crystal, symmetry, system, functional, remark, result
Mg3Zr4, I4/mmm, "(001) surface, 16.9 Å film", r²SCAN, -, N(E) within ~0.2 eV of E_F 1.017 states/eV per atom
stannite-type Cu2CdSnTe4, -, "Cu-site Cr (Cr_Cu), 1/8 substitution", DFT-LDA, "doubtful: the run may have ended in a false, metastable or unconverged electronic or spin state", net magnetic moment of the simulation cell (spin only) 0.000 Bohr magnetons; maximum atom-resolved spin moment 0.000 Bohr magnetons
Ca4MgCo3S8, Fmm2, -, r²SCAN, -, N(E) within ~0.4 eV of E_F 0.268 states/eV per atom; spin polarization ratio near the Fermi energy -26.76 %; maximum atom-resolved spin moment 2.270 Bohr magnetons
C2 Hf1 N3 Ti4, "C2/m, no. 12", "(001)-oriented surface, 14.5 Å thick", r²SCAN, -, work function 3.74 eV
Co5 Pt4, -, "slab cut parallel to the (110) plane, ≈11-Å-thick layer, film plane {100} in the underlying cubic frame, outermost Co exchanged for Ni", HSE, -, magnetization M 1.23 μB/atom
Au4Ag2Li3, C2/m, -, r²SCAN, -, mean nearest-neighbour (NN) distance of lithium for a coordination number of 12 2.847 Å
In4P3Sb, P1, "Ge substituting for Sb (site 1 of 2), 1 in 4", mBEEF, doubtful: it includes the strain energy of another functional's geometry, ΔE_sub 0.63 eV
S1 Se3 Sn2, "Pmn2_1, no. 31", "nanosheet, 2-layer stack", PBEsol+D3, doubtful, electron affinity χ 5.24 eV
F1 O1 Sm1, "Pnma, no. 62", "(001)-oriented surface, 3.4 Å thick", HSE12, -, magnetization M 1.67 μB/atom
F1 Nb1 O3 Rb2, "I4mm, no. 107", "(100)-oriented surface, 6.0 Å thick", DFT-LDA, -, electron affinity χ 2.92 eV
As1 La1 Pt1, "I4_1md, no. 109", "(110)-oriented surface, 4.5 Å thick", HSE, -, N(E) within ~0.2 eV of E_F 0.271 states/eV per atom
Hf1 Se3 Tl2, "P2_1/m, no. 11", -, HSE, -, calculated E_gap 1.03 eV
Ge1 Rh2 Zn1, "P4/mmm, no. 123", "Rh-site Ir (Ir_Rh), 1/16 substitution", GGA-PBEsol, -, ΔE_sub 0.63 eV
As2 B4 P1 Sb1, "Pmm2, no. 25", "P-site N (N_P), 1/8 substitution", HSE, -, ΔE_sub 2.73 eV
Ni3 Sr2, "P-3m1, no. 164", "(10-10)-oriented surface, 7.0 Å thick", TM, -, work function 2.98 eV
Mg1 Pt2 Si2 Sr1, "P-3m1, no. 164", -, TM, doubtful: it includes the strain energy of another functional's geometry, formation energy from the elements -0.80 eV per atom